First-principles data

Calculations on the (100) surface of CdAs2 (P21/c) (9.6 Å film) with TASK yield an ionisation energy of 4.21 eV.
Calculations on Zr<sub>2</sub>CoGa (P2<sub>1</sub>/m, no. 11) with DFT-PBEsol yield a wavenumber of the lowest-lying optical phonon at the Brillouin zone centre (negative if imaginary) of 89.74 1/cm.
Calculations on the (11-20) surface of Li4SrAs2 (R-3m) (8.7 Å film) with SCAN yield a conduction band minimum below the vacuum level of 2.42 eV.
With mBEEF, we obtain for the (0 1 0) Tl<sub>2</sub>PdClBr<sub>3</sub> surface (Amm2, no. 38) (15.2-Å-thick slab) (remark: doubtful: it includes the strain energy of another functional's geometry) a surface energy of 0.18 J m⁻².